Computed values

crystal	symmetry	theory	E_form [eV per atom]
Hf₆C₂N₃	P3̄1m	DFT-PBEsol	-1.4
FeCo₆Zn₃	P2₁/m	DFT-r2SCAN	0.0
In5As3Se3	Cm	DFT-HSE06	-0.5
Cs₃KEu₄Mo₈O₃₂	P1	DFT-HSE06	-2.3